When an Os atom occupying a Zn lattice site in wurtzite zinc oxide (in its lowest form at each charge) is calculated with HSEsol (remark: not checked against measurements), the lowest eigenvalue of the elastic dipole tensor in charge state +3, with the Fermi level at the VBM (positive for lattice expansion) is 12.1 eV, the intermediate principal value of the elastic dipole tensor (positive = expansive) for charge state +3, Fermi level at the VBM is 19.1 eV and the largest elastic dipole eigenvalue at charge +3, Fermi energy at the valence-band maximum (positive if the lattice expands) is 19.4 eV. We ran transition-state theory with Eckart tunneling on r2SCAN-D4//ωB97X-D3(BJ) on the gas-phase silylation Ti(CH3)2Cp2 + Si2H6 → Ti(SiH3)(CH3)Cp2 + SiH3CH3 (remark: not checked against measurements; part of the path wasn't followed, so the barrier may be higher) and found that its decadic logarithm of the reaction rate constant in cm³ per molecule per second at 100 °C in the high-pressure limit is -41.1, its decadic logarithm of the reaction rate constant in cm³ per molecule per second at 200 °C in the high-pressure limit is -35.5, its decadic logarithm of the reaction rate constant in cm³ per molecule per second at 300 °C in the high-pressure limit is -31.9 and its decadic logarithm of the reaction rate constant in cm³ per molecule per second at 400 °C in the high-pressure limit is -29.4. We ran HSE06 on Sc on Al's site next to a vacancy of Al in wurtzite AlN (P63mc) (charge -2, spin 1/2, about C1 symmetry, nucleus: Al with 4 N at 1.86 to 1.89 Å, 1.89 Å from the atom with the most spin) (remark: the isotropic part lacks core polarization) and found that its ²⁷Al Fermi contact coupling A_iso is -25.7 MHz and its ²⁷Al dipolar hyperfine coupling b (A∥ = a_iso + 2b) is 1.28 MHz. When an added P atom (bonded to 3 O at 1.60 to 1.64 Å; 5.1 Å into the amorphous GeO2 from the interface) at a Ge dangling bond (backed by three O) with P in place of the Ge (charge 0; 5.1 Å into the amorphous GeO2 from the interface) in a stack of nitrogen-containing GeO2 on the (001) surface of germanium is calculated with HSE06 (remark: one small model of the interface), the ground-state IAO charge of P is 1.29 e. When a Ga atom occupying an In lattice site next to a F interstitial defect in bixbyite indium oxide (Ia-3) (charge 0, spin 1/2, on the In site with 6 O at a mean 2.18 Å, about C1 symmetry, nucleus: In with 1 F at 2.14 Å and 6 O at 2.15 to 2.27 Å, 2.24 Å from the atom with the most spin) is calculated with DD-PBE0 on HSE06 geometries, the indium-115 quadrupole coupling constant eQV_zz/h is -103 MHz and the net spin within the atom's Voronoi cell is -0.004 electrons. When the gas-phase ion-pair formation e⁻ + MgCp(CF3) → MgCp⁺ + CF3⁻ + e⁻ is calculated with B2GP-PLYP-D3(BJ)//ωB97X-D3(BJ) (remark: not checked against measurements), the thermochemical reaction threshold ΔE(0 K) is 7.84 eV. We ran r2SCAN-D4//ωB97X-D3(BJ) on the homogeneous gas-phase protolytic reaction between Ni(CH2CHCH2)2 and HI producing Ni(CH2CHCH2)I and CH3CHCH2 (remark: the same calculation in ωB97M-V missed its lab check on transition metals' reaction enthalpies) and found that its enthalpy change from reactants to products at 298 K is -29.2 kJ/mol. We ran PBEsol ΔSCF on HSE06 geometries on an N atom (bonded to 1 Al at 1.90 Å and 3 Ga at 1.95 to 2.00 Å; 3.1 Å from the defect's centre; 6.1 Å into the Al0.25Ga0.75N from the interface at the Ga face (0001) of GaN) at an N vacancy (charge 0; spin moment 1 μB; 6.1 Å into the Al0.25Ga0.75N from the interface at the Ga face (0001) of GaN) in a stack of pseudomorphic Al0.25Ga0.75N/GaN(0001) (remark: atoms' shifts narrowly missed their lab check; one small model of the interface; the alloy is an ordered stand-in) and found that its initial-state contribution to the N 1s core-level shift relative to the same atom without the defect is 0.15 eV and its N 1s ΔBE, final-state part (with defect minus without, same atom) is -0.16 eV. When a surface Mo atom (bonded to 10 Mo, and to N and Mo of the adsorbate; 0.1 Å above the adsorbate-free surface's top heavy atom; one of 2 alike) beside intact adsorbed Mo(NMe2)4 on bare Mo(110) (coverage 0.89 per nm²) is calculated with PBEsol ΔSCF on r2SCAN+rVV10 geometries (remark: its lab check passed, but had no case like this; partly dissociated, with a bond stretched by over 18%), the Mo 3d5/2 BE (vs. EF, one-point calibration to experiment) is 227.82 eV and the Mo 3d5/2 CLS relative to the substrate component is -0.07 eV. When an O atom (bonded to 1 In and 3 Ga; to 1 In and 2 Ga without the defect; 2.96 Å from the defect) at interstitial H (charge -1; as H on metal; nearest metals In at 1.8 Å, In at 2.1 Å, Ga at 2.7 Å, In at 3.2 Å and Ga at 3.4 Å) in In-Ga-O in the amorphous phase (In:Ga at. ratio 1:1) is calculated with LAK on r2SCAN geometries (remark: such values missed their lab check; a learned potential made the glass; usually not the lowest form at this charge; includes a lasting rearrangement of the glass), the NQCC C_Q for ¹⁷O is 1.56 MHz. We ran rev-vdW-DF2//r2SCAN+rVV10 on the reaction Sb(CH3)3(g) → Sb(CH3)2* + CH3* (dissociative adsorption) at the two atoms of one dimer (bare Ge and bare Ge) on otherwise H-terminated Ge(001)-(2×1) (2.56 nm² cell) (remark: r2SCAN+rVV10 missed its lab check on barriers; one fragment hasn't reached its own site; other bonds change too) and found that its reverse barrier is 1.87 eV. When heavily doped InP (F-43m) with 1.56% substitution of In by Ca ([Ca] = 3.1×10²⁰ cm⁻³) (periodic array of neutral dopants, at the undoped r2SCAN+rVV10 lattice, no spin-orbit coupling) is calculated with LAK on r2SCAN geometries (remark: the same calculation in HSE06 missed its lab check), the computed change in Eg on adding as many holes to the undoped host in jellium is 0.005 eV, the absorption-edge blueshift for the pristine host with as many holes and a uniform compensating background is 0.213 eV, the m*h,opt of the undoped host at matched carrier density with jellium compensation is 0.539 m_0 and the unscreened plasma energy Ep of the host crystal with the same hole density compensated by jellium instead of dopant ions is 0.886 eV. When GaN (space group P6_3mc) doped with 6.1×10²⁰ cm⁻³ of Y replacing 1.39% of the Ga atoms (periodic array of neutral dopants, at the undoped r2SCAN lattice, no spin-orbit coupling) is calculated with r2SCAN (remark: not checked against measurements), the free-carrier-to-dopant ratio n_free/N_dop (carriers in host bands) is 0.00. We ran HSE06+D3(BJ) on an O dangling bond (backed by two Hf) with Cl in place of the O near the interface of amorphous HfO2 on monolayer MoS2 (1.2 Å into the amorphous HfO2 from interface 2) (remark: one site in one model; not checked against measurements) and found that its passivation reaction energy (negative if exothermic) exchanging atoms with Cl2 molecules and O2 molecules (Fermi level at mid-gap of monolayer MoS2) is -0.37 eV. We ran RPBE on r2SCAN geometries on a Zn atom occupying a C lattice site in hexagonal AlTi2C (P6_3/mmc) (remark: not checked against measurements) and found that its dissolution energy of Zn with bulk Zn and diamond as reference states is 5.49 eV. When gaseous SnMe(NMe2) (name: (dimethylamido)(methyl)tin) is calculated with G0W0@ωB97X-D3(BJ)//ωB97X-D3(BJ) (remark: not checked against measurements), the negative of the energy of occupied level 8 relative to vacuum, counted from the highest, degenerate levels grouped is 15.3 eV, the negative of the energy of occupied level 9 relative to vacuum, counted from the highest, degenerate levels grouped is 16.1 eV, the negative of the energy of occupied level 10 relative to vacuum, counted from the highest, degenerate levels grouped is 20.0 eV, the negative of the energy of occupied level 11 relative to vacuum, counted from the highest, degenerate levels grouped is 21.7 eV, the negative of the energy of occupied level 12 relative to vacuum, counted from the highest, degenerate levels grouped is 22.7 eV and the negative of the energy of occupied level 13 relative to vacuum, counted from the highest, degenerate levels grouped is 27.2 eV. We ran r2SCAN+rVV10 on a shorted capacitor of polar (Pca21) Hf0.5Zr0.5O2 (111) between Ir(111) electrodes (6 cation planes thick, ordered alloy, fcc Ir strained to fit the film, abrupt single-domain model, polarization counted from cubic fluorite, with 1/2 O removed for each outermost cation at its top interface, polarized away from the top interface) (remark: not checked against measurements) and found that its electron barrier shift ΔΦe at the upper interface (nonstoichiometric minus stoichiometric) is -0.15 eV. When Ru hopping along the Rh/TiN coincidence interface (Rh(111) ∥ TiN(111), Ti-terminated) (matched at 16:13 surface cells, rotated by 13.9°, TiN strained by -0.4% and -0.4%) is calculated with r2SCAN (remark: this method missed its lab check; an idealized interface), the excess energy of Ru on a substitutional site over the most favorable Ru configuration there is 0.00 eV. We ran r2SCAN on F bound to the Ru vacancy in cubic TiRu (Pm-3m) (F next to 1 Ru and 4 Ti) (remark: not checked against measurements) and found that its Eb of interstitial F to the vacancy (no ZPE, Eb > 0 for attraction) is 3.55 eV and its vacancy trapping energy of interstitial fluorine with zero-point correction (positive when trapping is favorable) is 3.55 eV. We ran rev-vdW-DF2 on a bilayer of PtSSe (Se-Pt-S from the bottom) on HfS2 in AbC AcB stacking (sites lettered from the bottom, anions in capitals, strained to a common lattice) (remark: not checked against measurements; sensitive to the choice of valence shells) and found that its spacing of the atomic planes bounding the van der Waals gap is 3.034 angstrom. When gaseous ZrCl3(NiPr2) (name: trichloro(diisopropylamido)zirconium) is calculated with ωB97X-D3(BJ), the stockholder (Hirshfeld) charge on Zr is 0.60 e, the lowest net atomic charge on Cl from Hirshfeld population analysis is -0.22 e, the highest net charge on an individual chlorine atom from Hirshfeld population analysis is -0.19 e and the net Hirshfeld charge on the diisopropylamido (NiPr₂) ligand is 0.03 e. We ran r2SCAN+rVV10 on the etch step *Ga + *OH + HI(g) → *Ga-I + H2O(g) (HI turning OH into H2O) on hydroxylated β-Ga2O3(010), with 5.8 terminal OH and 5.8 bridging OH per nm² (1.37 nm² cell) (remark: not checked against measurements; a barrierless path may exist; a higher saddle may lie on the way; the saddle covers only a later part of the step; the saddle covers only part of the step) and found that its Ea,rev (from adsorbed products) is 0.42 eV. When an O atom (bonded to 1 Ga and 2 Zn; 3.53 Å from the defect) at interstitial H (charge -1; as a hydroxyl; nearest metals Zn at 2.3 Å, In at 2.5 Å, Ga at 2.8 Å, In at 3.0 Å and Zn at 3.2 Å) in amorphous indium gallium zinc oxide with an atomic ratio of In:Ga:Zn = 5:1:6 is calculated with r2SCAN (remark: not checked against measurements; a learned potential made the glass; it may ionize in a larger cell; metals trap two of the electrons, and in HSE06 such forms are almost never as stable as charge +1; includes a lasting rearrangement of the glass; without the cell's charged background, about 0.2 eV higher per unit of positive charge; with the core hole its sign may differ), the initial-state oxygen 1s core-electron binding energy minus its mean value in the film without defects is 0.00 eV and the initial-state O 1s core-level shift (CLS) from the same atom's binding energy in the pristine structure is 0.20 eV. We ran RPBE on rescaled r2SCAN geometries on a free-standing 1.06 nm thick (100) film of TiN (Fm-3m) (5 atomic layers, with 5.6 Cl atoms/nm² adsorbed in an ordered layer on the top face, 300 K, current along [011]) (remark: not checked against measurements) and found that its ballistic conductance per unit width G/W is 15.3 G₀/nm, its ballistic conductance per unit cross-sectional area is 1.11 ×10¹⁵ S/m², its ballistic conductance per area normalized to the bulk value is 0.902, its bulk-normalized conductivity (CRTA, same τ as bulk) is 0.785 and its ballistic conductance normalized to the clean-film value in the same crystallographic direction is 0.880.